Computed values

1. Ca4Po3S (Pm-3m): PBEsol+SOC harmonic average of the effective mass of holes over crystal directions 0.164 mₑ
2. Rb2H4SeSI2 (Pmm2): r2SCAN+D3(BJ)-ATM harmonic average of the effective mass of holes over crystal directions 0.997 mₑ, highest zone-center phonon frequency of the computed cell 2517 cm-1, ΔE_mix vs. Pmma RbH2SeI and Pmma RbH2SI 0.229 meV atom⁻¹